PBEsol on rescaled r2SCAN geometries run on TiSi2 (space group Fddd), unsupported (010) film with a thickness of 0.62 nm, made, a the smallest lattice constant and c the largest, thickness 9 atomic layers, Si outermost on each face with the cut 0.72 Å above the next Ti layer, ordered one-sided adsorption of 4.9 F atoms per square nanometer on top (remark: not checked against measurements) finished: adsorption energy per F atom (against ½ F2, negative if bound, without zero-point energy) = -4.23 eV